- orthorhombic MoTa7 (Cmmm, No. 65): r²SCAN real part of the dielectric constant at a wavelength of 633 nm -1.6, ε2 at 633 nm 12
- orthorhombic AlNiZn2 (Pmmn, No. 59): r²SCAN real part of the dielectric constant at a wavelength of 633 nm 11, ε2 at 633 nm 24
- orthorhombic Ga10SnZn2 (Fmmm, No. 69): r²SCAN real part of the dielectric constant at a wavelength of 633 nm -53, ε2 at 633 nm 23
- ZrCuAl2 (R-3m): r²SCAN real part of the dielectric constant at a wavelength of 633 nm 2.3, ε2 at 633 nm 24
- monoclinic Ni2Sc3Si4 (C2/m, No. 12): r²SCAN real part of the dielectric constant at a wavelength of 633 nm 3.1, ε2 at 633 nm 19
- tetragonal Ag3Ga4La2Zn (P-4m2, No. 115): r²SCAN real part of the dielectric constant at a wavelength of 633 nm -5.5, ε2 at 633 nm 17
- Sr2AgSi3 (Fmmm): r²SCAN real part of the dielectric constant at a wavelength of 633 nm 11, ε2 at 633 nm 11
- AuSn2P (R-3m): r²SCAN real part of the dielectric constant at a wavelength of 633 nm -21, ε2 at 633 nm 27
- hexagonal AuN3Sc4 (P6_3/mmc, No. 194): r²SCAN real part of the dielectric constant at a wavelength of 633 nm -0.86, ε2 at 633 nm 5.8
- HfZr2Sn4Sb2 (C2): r²SCAN real part of the dielectric constant at a wavelength of 633 nm 2.9, ε2 at 633 nm 31
- monoclinic LaRuZn (P2_1/c, No. 14): r²SCAN real part of the dielectric constant at a wavelength of 633 nm 0.13, ε2 at 633 nm 28
- hexagonal CaIn2Sb2 (P6_3/mmc, No. 194): r2SCAN+rVV10 real part of the dielectric constant at a wavelength of 633 nm 22, ε2 at 633 nm 9.0
- orthorhombic BiGe2Te4 (Cmcm, No. 63): r2SCAN+rVV10 real part of the dielectric constant at a wavelength of 633 nm -7.6, ε2 at 633 nm 39
- Cu3PO4 (I-42m): r²SCAN real part of the dielectric constant at a wavelength of 633 nm 4.2, ε2 at 633 nm 1.2
- tetragonal AlMn5Nb4 (P4/mmm, No. 123): r²SCAN real part of the dielectric constant at a wavelength of 633 nm 5.5, ε2 at 633 nm 33
- monoclinic Au6NbPd2 (C2/m, No. 12): r²SCAN real part of the dielectric constant at a wavelength of 633 nm 8.9, ε2 at 633 nm 34